Compound & Space group & System & Theory & Remark & E$_f$ [eV] \\
\hline
Ba2NiTe4O10Cl2 & P-1 & neutral Cl vacancy, 38-atom cell, from the pure elements & DFT (r2SCAN) & - & 3.28 \\
SnGe$_5$Si$_8$ & Cm, No. 8 & Sn$_{Ge}^{0}$ (next to 1 Ge, 1 Si and 2 Sn), supercell size: 28 atoms, reference: pure elements & PET-OMat-S (machine-learned potential) & - & 0.55 \\
V6RhGa & Pm-3 & neutral Ga vacancy, 32-atom cell, from the pure elements & PET-OMat-S (machine-learned potential) & - & 3.52 \\
Zr$_3$TiN$_4$ & P$\bar{1}$, No. 2 & v$_{Ti}^{0}$, supercell size: 32 atoms, reference: pure elements & hybrid DFT (HSE06) & doubtful: it includes the strain energy of another functional's geometry & 2.44 \\
cubic barium stannate & - & Ba$_{i}^{0}$, supercell size: 40 atoms, reference: pure elements & PET-MAD-S 1.6 (machine-learned potential) & - & 8.05 \\
Ta$_2$Nb$_2$As$_5$P$_3$ & Cm, No. 8 & v$_{P}^{0}$ (next to 3 As, 3 Nb and 2 Ta), supercell size: 36 atoms, reference: pure elements & PET-MAD-S 1.6 (machine-learned potential) & - & 2.55 \\
Ba2MgAl3Ge4 & P-4m2 & neutral Al vacancy (4-fold site), 30-atom cell, from the pure elements & DFT-PBEsol & - & -0.09 \\
Sn$_3$Ge$_{13}$ & Cm, No. 8 & v$_{Ge}^{0}$ (site 6 of 13), 48-atom simulation cell, Ge-rich chemical potentials & SG4 & doubtful: it includes the strain energy of another functional's geometry & 1.78 \\
MgRh$_2$Zn$_3$Si$_2$ & P3m1, No. 156 & v$_{Si}^{0}$ (site 1 of 2), supercell size: 32 atoms, reference: pure elements & hybrid DFT (HSE06) & doubtful: it includes the strain energy of another functional's geometry & 2.25 \\
MgCdZnSe$_3$ & P3m1, No. 156 & v$_{Mg}^{0}$, supercell size: 54 atoms, reference: pure elements & DFT-PBEsol & - & 4.65 \\
PdAu$_{14}$In & Amm2, No. 38 & v$_{Au}^{0}$ (site 2 of 7), supercell size: 32 atoms, reference: pure elements & MACE-MPA-0 (machine-learned potential) & - & 0.52 \\
Tl2MnSnTe4 & I-42m & neutral Mn vacancy, 32-atom cell, from the pure elements & DFT-PBEsol & not the ground state & 0.78 \\
KHg$_2$AlS$_4$ & I222, No. 23 & v$_{K}^{0}$, supercell size: 32 atoms, reference: pure elements & hybrid DFT (HSE06) & doubtful: it includes the strain energy of another functional's geometry & 4.66 \\
Ti$_6$NiBi$_2$ & P31m, No. 157 & v$_{Ti}^{0}$ (13-fold site), supercell size: 27 atoms, reference: pure elements & hybrid DFT (HSE06) & doubtful: it includes the strain energy of another functional's geometry & 1.83 \\
Ga$_3$BN$_2$P$_2$ & P3m1, No. 156 & v$_{N}^{0}$ (next to 4 Ga), supercell size: 32 atoms, reference: pure elements & DFT-PBEsol & - & 2.01 \\
In$_5$GaP$_2$As$_4$ & P3m1, No. 156 & In$_{P}^{0}$ (next to 4 In), supercell size: 36 atoms, reference: pure elements & MS-PBEl & doubtful: it includes the strain energy of another functional's geometry & 2.44 \\